First-principles data

crystal  space group  method  ΔHf [eV/atom]
tetragonal Nd2NiO4  P42/ncm  r2SCAN+U  -2.97
tetragonal GaNbRh2  I4/mmm  r²SCAN  -0.69
monoclinic C12H10O2S2  P21/c  r2SCAN+rVV10  -0.11
orthorhombic Ho2Se4Yb  Pnma  r2SCAN+rVV10  -2.23